Computed values

Formula	Space group	Case	Theory	Remark	Result
MoSi2 (molybdenum disilicide)	#139	Na solute, rich limits set by the pure elements or spontaneous vacancies, ignoring other compounds	optB86b-vdW on r2SCAN geometries	not checked against measurements; may not be converged with the cell's size; this route is in doubt	equilibrium Ea for interstitial diffusion from the ground-state site, Mo-rich 6.63 eV; equilibrium Ea for interstitial diffusion from the ground-state site, Si-rich 6.01 eV
Ti5Si3 (pentatitanium trisilicide)	#193	Au solute, rich limits set by the pure elements or spontaneous vacancies, ignoring other compounds	RPBE on r2SCAN geometries	not checked against measurements	equilibrium Ea for interstitial diffusion from the ground-state site, Ti-rich 2.24 eV; equilibrium Ea for interstitial diffusion from the ground-state site, Si-rich 1.72 eV
Ta2C (tantalum hemicarbide)	#164	Co solute, rich limits set by the pure elements or spontaneous vacancies, ignoring other compounds	RPBE on r2SCAN geometries	not checked against measurements	equilibrium Ea for interstitial diffusion from the ground-state site, Ta-rich 3.78 eV; equilibrium Ea for interstitial diffusion from the ground-state site, C-rich 4.77 eV
ZrN (zirconium nitride)	#225	Co solute, rich limits set by the pure elements or spontaneous vacancies, ignoring other compounds	RPBE on r2SCAN geometries	not checked against measurements	equilibrium Ea for interstitial diffusion from the ground-state site, Zr-rich 4.17 eV; equilibrium Ea for interstitial diffusion from the ground-state site, N-rich 4.69 eV
W (tungsten)	#223	Cu solute	optB86b-vdW on r2SCAN geometries	the same calculation in r2SCAN missed its lab check	activation energy for interstitial diffusion at equilibrium, referenced to the most stable site 5.17 eV
TiN (titanium nitride)	#225	Si solute, rich limits set by the pure elements or spontaneous vacancies, ignoring other compounds	PBEsol on r2SCAN geometries	not checked against measurements	equilibrium Ea for interstitial diffusion from the ground-state site, Ti-rich 7.92 eV; equilibrium Ea for interstitial diffusion from the ground-state site, N-rich 10.46 eV
Zr (zirconium)	#194	Ru solute	PBEsol on r2SCAN geometries	the same calculation in r2SCAN missed its lab check	activation energy for interstitial diffusion at equilibrium, referenced to the most stable site 0.90 eV
WC (tungsten carbide)	#187	Ni solute, rich limits set by the pure elements or spontaneous vacancies, ignoring other compounds	RPBE on r2SCAN geometries	not checked against measurements	equilibrium Ea for interstitial diffusion from the ground-state site, W-rich 5.84 eV; equilibrium Ea for interstitial diffusion from the ground-state site, C-rich 6.24 eV
TaC (tantalum carbide)	#225	Mo solute, rich limits set by the pure elements or spontaneous vacancies, ignoring other compounds	PBEsol on r2SCAN geometries	not checked against measurements	equilibrium Ea for interstitial diffusion from the ground-state site, Ta-rich 10.78 eV; equilibrium Ea for interstitial diffusion from the ground-state site, C-rich 11.21 eV
TiSi2 (titanium disilicide)	#70	Ge solute, rich limits set by the pure elements or spontaneous vacancies, ignoring other compounds	optB86b-vdW on r2SCAN geometries	not checked against measurements	equilibrium Ea for interstitial diffusion from the ground-state site, Ti-rich 3.79 eV; equilibrium Ea for interstitial diffusion from the ground-state site, Si-rich 2.96 eV
Mo2N	I41/amd	dissolved Ta, rich limits set by the pure elements or spontaneous vacancies, ignoring other compounds	optB86b-vdW on r2SCAN geometries	not checked against measurements; the host's order may not be its lowest; the perfect host can distort, which makes this less sure; the whole cell distorts, so it may depend on the cell's size; a lower, rearranged form of the interstitial may be missing; this route is in doubt	equilibrium Ea for interstitial diffusion from the ground-state site, Mo-rich 8.30 eV; equilibrium Ea for interstitial diffusion from the ground-state site, N-rich 8.56 eV
WN	Pm-3m	dissolved Ru, rich limits set by the pure elements or spontaneous vacancies, ignoring other compounds	RPBE on r2SCAN geometries	not checked against measurements; this route is in doubt	equilibrium Ea for interstitial diffusion from the ground-state site, W-rich 5.34 eV; equilibrium Ea for interstitial diffusion from the ground-state site, N-rich 5.81 eV